[r²SCAN] tetragonal BaPt₃Si (No. 99): elastic shear modulus = 48 GPa, modulus of elasticity in tension = 128 GPa